{"compound": "theta-Al₂O₃", "system": "nitrogen dopant on an oxygen site, charge +2, at a 3-fold site of O, C1 symmetry, atom: the defect's N, with 1 O and 2 Al as neighbours", "method": "r2SCAN", "highest local vibrational mode (LVM) frequency with only this atom allowed to move [cm^-1]": 813, "Einstein wavenumber along the intermediate principal axis (all other atoms fixed) [cm^-1]": 641, "ν̃_E (softest axis, all other atoms fixed) [cm^-1]": 393}
{"compound": "C", "space_group": "Fd-3m", "system": "Ge on C's site next to O on C's site, charge 0, Cs symmetry, atom: the defect's O, with 2 C and 1 Ge as neighbours", "method": "RPBE at r2SCAN's lattice", "highest local vibrational mode (LVM) frequency with only this atom allowed to move [cm^-1]": 866}
{"compound": "cubic Y2O3", "space_group": "Ia-3", "system": "Al on Y's site next to F on O's site, charge 0, C1 symmetry, atom: the defect's Al, with 4 O as neighbours", "method": "r2SCAN", "highest local vibrational mode (LVM) frequency with only this atom allowed to move [cm^-1]": 463, "Einstein wavenumber along the intermediate principal axis (all other atoms fixed) [cm^-1]": 432, "ν̃_E (softest axis, all other atoms fixed) [cm^-1]": 401}
{"compound": "4H-SiC", "space_group": "P63mc", "system": "S on C's site next to Ti on Si's site, 4H polytype, charge +2, C3v symmetry, atom: the defect's S, with 3 Si and 1 Ti as neighbours", "method": "RPBE at r2SCAN's lattice", "highest local vibrational mode (LVM) frequency with only this atom allowed to move [cm^-1]": 395}